Calculated properties

ordered CdSe0.75Te0.25 in P3m1, (0001)-plane biaxial strain: -1.2% by DFT (PBE) → V/N 30.9 Å^3/atom
Mg4HfSnO8 in C2/m by HSE06+D3(BJ) → calculated energy band gap 4.85 eV